According to DFT (r2SCAN), Cs5InPb8 in R-3m has an avg. Bader charge (Cs) of 0.70 e, an avg. Bader charge (In) of -0.02 e and an avg. Bader charge (Pb) of -0.43 e.
At the r2SCAN+rVV10 level, KGePo3 in P-1 shows an avg. Bader charge (K) of 0.80 e, an avg. Bader charge (Ge) of 0.20 e and an avg. Bader charge (Po) of -0.33 e.